dissociation of aqueous [MoOF₄(H₂O)] into H⁺ and [MoOF₄(OH)]⁻; LC-ωPBE-D3(BJ)/SMD//B3LYP-D4 with no outer waters and a literature proton hydration energy (remark: the same calculation in ωB97M-V/SMD missed its lab check; the method's mean absolute error on like measurements is 4.1 log units); pKa (25 °C) -1.1
the second transition state in the aqueous cleavage of the Hf-O bond of Hf(OH)3-OSi(OH)3 (a cluster model of a silicate of Hf) by HF2⁻, 3 further explicit waters, etchant at 1 mol/L, a path on which the metal first binds the new group; at this point: Hf-F forms; B3LYP-D4/C-PCM; Hf-O bond distance (bond to the leaving group) 2.015 angstrom; unsigned wavenumber of the imaginary mode 104 cm-1; forming Hf–F bond distance 3.050 angstrom; forming bond–leaving group bond angle 75 degrees
gas-phase dissociation CH2=NH⁺ → HCNH + H⁺, parent molecule: methanimine; ωB97M-V//ωB97X-D3(BJ) (remark: not checked against measurements); energy of dissociation at 0 K 7.69 eV
interstitial H in the GeO₂/Ge(001) interface region, within amorphous GeO₂, 2.4 Å off interface 1, attached to 1 O in charge state q = +1, to 1 O in charge state q = -1; TASK (remark: one site in one model; the H stays a proton, with its electrons on the stack's own atoms; its depth differs with its charge; the same calculation in HSE06 missed its lab check); effective Hubbard correlation energy U of the defect at charge 0 0.68 eV
Pt in Fm3̄m, freestanding nanowire (growth direction [110], diameter 1.26 nm), 23 atoms/cell, 300 K, I ∥ wire axis; PBEsol + non-self-consistent spin-orbit coupling (remark: not checked against measurements); Sharvin conductance at a Fermi-level offset of -0.2 eV 19.2 G₀; Sharvin conductance at a Fermi-level offset of -0.1 eV 19.7 G₀; Sharvin conductance at a Fermi-level offset of +0.1 eV 18.5 G₀; Sharvin conductance at a Fermi-level offset of +0.2 eV 17.3 G₀
amorphous form of In₂O₃, O atom (bonded to 3 In; 2.71 Å from the defect) at interstitial H (charge -1; as a hydroxyl; nearest metals In at 2.7 Å, In at 2.7 Å, In at 2.8 Å, In at 3.0 Å and In at 3.1 Å); LAK on r2SCAN geometries (remark: such values missed their lab check; a learned potential made the glass; it may ionize in a larger cell; metals trap two of the electrons, and in HSE06 such forms are almost never as stable as charge +1); C_Q (e²qQ/h) of ¹⁷O 4.02 MHz
the aqueous cleavage of the Ge-Si bond of Ge(SiH3)(OH)2-SiH3 (a cluster model of SiGe) by NH2O⁻, 3 further explicit waters, etchant at 1 mol/L, associative path; ωB97M-V/SMD//B3LYP-D4 (remark: this method missed its lab check; ωB97M-V's barriers for Ge and SiGe are far above those from measured etch rates); gas-phase electronic energy component of the Gibbs free energy of activation at 25 °C 79.0 kJ mol⁻¹; contribution of implicit solvation to the free energy of activation at 25 °C -6.5 kJ mol⁻¹; zero-point correction to the Gibbs free energy barrier at 25 °C -1.5 kJ mol⁻¹; thermal enthalpy correction to ΔG‡ (excluding ZPE) at 25 °C -2.2 kJ mol⁻¹; entropy term (-TΔS) of the free energy barrier at 25 °C 6.7 kJ mol⁻¹
Si₅₂N₅₆H₁₆ supercell representing Si-rich amorphous SiN:H with 13 at% H, reaction Si-H + H2O → Si-OH + H2 of one molecule with one Si-H bond, at one 1.48 Å bond picked as typical, with the attacked Si bonded to 1 H, 2 N and 1 Si, and the leaving H to 1 Si; PBE0-D3(BJ) on r2SCAN+rVV10 geometries (remark: the glass is a bond-switching model); theoretical gamma-point energy gap of the simulation cell before exposure to the molecule 4.09 eV; theoretical Eg (supercell, Γ, pre-reaction complex) 4.10 eV; theoretical electronic gap of the cell at k = 0 in the transition state (TS) 4.09 eV; theoretical Eg(Γ) of the product cell 4.11 eV
amorphous multicomponent oxide with In, Ga and Zn cations in a mole ratio of 1:1:4, In atom (bonded to 5 O at 2.06 to 2.53 Å), non-defective cell, melt-quench realization 4; HSE06 on r2SCAN geometries (remark: such values missed their lab check, which had only other elements; a learned potential made the glass); ¹¹⁵In nuclear quadrupole coupling constant (C_Q) 220 MHz
CaSi in Cmcm, interstitial Si; PBEsol + transition-state theory with r2SCAN vibrations (remark: the same calculation in r2SCAN missed its lab check on diffusion in compounds; a lower path may exist); log₁₀ of the defect's own diffusivity parallel to b (cm²/s, not multiplied by defect concentration) at 300 °C -5.7
4H-SiC, silicon-on-carbon antisite defect (Si_C), quasi-cubic C site, spin moment 1 μB in charge state +1 and 0 μB in charge state 0; DD-r2SCAN (remark: such values missed their lab check); Eem^vert (e⁻ capture, initial q = +1) 2.70 eV; vertical electron photoionization energy of the defect in charge state 0 3.39 eV; vertical emission energy for recombination of a valence band hole with the defect in charge state 0 0.11 eV; vertical optical ionization energy, hole to the valence band, initial charge state +1 0.80 eV
methyl-functionalized amorphous SiO₂ (model of SiOCH) with 2.8 Si-CH₃/nm² and 1.4 OH/nm², reaction O-H* + Ta(NtBu)(NMe2)3 → O-Ta(NHtBu)(NMe2)3* (Ta(NtBu)(NMe2)3 = (tert-butylimido)tris(dimethylamido)tantalum), supercell area 1.45 nm², p_gas = 10 Pa; transition-state theory on HSE06-D3(BJ)//r2SCAN+rVV10 (remark: r2SCAN+rVV10 missed its lab check on sticking probabilities; one patch of a glass that a learned potential made; the slab may have a lower form; with estimated vibrations); common logarithm of the forward reaction rate coefficient (per second, from the adsorbed state) at 250 °C 10.2
amorphous In-Zn oxide (In:Zn = 1:5), O atom (bonded to 4 Zn; 2.66 Å from the defect) at interstitial H (charge -1; as H on metal; nearest metals Zn at 1.7 Å, Zn at 1.7 Å, In at 2.7 Å, In at 3.0 Å and Zn at 3.0 Å); DFT-r2SCAN (remark: not checked against measurements; a learned potential made the glass; usually not the lowest form at this charge; without the cell's charged background, about 0.2 eV higher per unit of positive charge; with the core hole its sign may differ); initial-state ΔBE(O 1s) vs. the O mean in the defect-free film -0.05 eV; defect-induced initial-state shift in the O 1s binding energy of the same atom 0.06 eV
reactant complex of the gas-phase ligand exchange MoH2Cp2 + AlH3 → MoH3Cp + AlH2Cp, 2S+1 = 1; ωB97X-D3(BJ); Al–C distance (bond formed in the reaction) 3.28 angstrom; MBO(Al–C) for the bond formed during the reaction 0.03
otherwise hydrogen-terminated Ge(001) 2x1 surface, reaction Br* + H* → HBr(g) (recombinative desorption) at the two atoms of one dimer (Ge-Br and Ge-H), surface supercell of 2.56 nm²; transition-state theory on HSE06-D3(BJ)//r2SCAN+rVV10 with a ωB97M-V cluster correction (remark: r2SCAN+rVV10 missed its lab check on barriers; the products lie above the transition state; the saddle may be that of another motion); log k (base 10, s⁻¹), 300 °C -2.9; log k (base 10, s⁻¹), 400 °C -0.3; log k (base 10, s⁻¹), 500 °C 1.6
amorphous multicomponent oxide with In, Ga and Zn cations in a mole ratio of 3:1:2, O atom (neighbours Zn at 1.98 Å (which has 4 O), In at 2.16 Å (5 O), In at 2.17 Å (6 O), In at 2.59 Å (5 O)), sample 2, generated by quenching, no defect introduced, smeared by 1 eV, energy axis anchored to the peak position measured for ZnO; r2SCAN with a full core hole (remark: not checked against measurements; a learned potential made the glass); X-ray absorption cross-section σ at O K-edge peak 1 of 2 0.92 Mb; peak absorption cross section at the oxygen K edge (2nd peak out of 2) 0.42 Mb
solid Zn(C10H18NO)2 (C10H18NO has SMILES CCC(CC)N=C(C)C=C(C)[O-]), crystalline molecular solid, P21/c symmetry, primitive-cell Z = 4; PBE0-D4//rev-vdW-DF2 (remark: the same calculation in rev-vdW-DF2 missed its lab check on differences between like compounds); electronic sublimation energy (no vibrational corrections) 118.4 kJ mol⁻¹; enthalpy of sublimation at 298 K, estimated as the static sublimation energy minus 2RT 113.4 kJ mol⁻¹; D4 London dispersion contribution to the sublimation energy (no vibrations) 136.1 kJ mol⁻¹
NbRuB in Pmma, crystal structure from r²SCAN, cell edges b, c, a in order of increasing length; PBEsol + Boltzmann transport with a constant mean free path (remark: not checked against measurements); transverse ordinary magnetoresistance Δρ/ρ0 (three-axis mean, B × mean free path = 100 T·nm) 1.8 %; transverse ordinary magnetoresistance Δρ/ρ0 (three-axis mean, B × mean free path = 1000 T·nm) 56 %; orbital Δρ∥/ρ0 averaged over three axes at Bℓ = 100 T·nm 0.70 %; orbital Δρ∥/ρ0 averaged over three axes at Bℓ = 1000 T·nm 12 %
Au in Fm3̄m, substitutional Mg on the Au site at the maximum of the generalized stacking fault energy (GSFE) curve for 1/6[112̄] slip on the (111) plane; RPBE on r2SCAN geometries (remark: not checked against measurements); segregation energy at the site closest to the fault plane (negative = bound) 0.027 eV; minimum segregation energy among sites near the fault, negative if attractive -0.009 eV
gas-phase dissociation TaCl2(OMe) → TaCl(OMe) + Cl; r2SCAN-D4//ωB97X-D3(BJ) (remark: not checked against measurements; a ground state's spin is unsure); dissociation energy at 0 K 4.81 eV
Ir_2 on clean TiC(100), without surface reaction; r2SCAN+rVV10 (remark: this method missed its lab check); energy of the heaped or upright form less the flat-lying form 2.71 eV
Co in P6₃/mmc, self-supporting film (orientation (0001), thickness 1.39 nm), 7 ML, T = 300 K, I ∥ [112̄0], atomic-sphere projection; DFT-PBEsol; layer-resolved ballistic conductance fraction (layer 1 from the top) 15.9 %; layer-resolved ballistic conductance fraction (layer 2 from the top) 11.8 %; layer-resolved ballistic conductance fraction (layer 3 from the top) 15.8 %; layer-resolved ballistic conductance fraction (layer 4 from the top) 13.1 %
the gas-phase dissociation PhCOOH⁺ → Ph⁺ + HOCO, parent molecule: benzoic acid; ωB97M-V//ωB97X-D3(BJ) (remark: not checked against measurements); energy of dissociation at 0 K 3.46 eV
gas-phase ion-pair formation e⁻ + ZnCl(dmae) → ZnCl⁻ + dmae⁺ (rearranged) + e⁻, dmae: 2-dimethylaminoethoxo; ωB97M-V//ωB97X-D3(BJ) (remark: not checked against measurements); thermochemical threshold at 0 K 6.92 eV